Calculated properties

When PtFe2Ta (100) (space group #119) (3.7 Å film) is calculated with optB88-vdW, the calculated bandgap energy is 0.00 eV.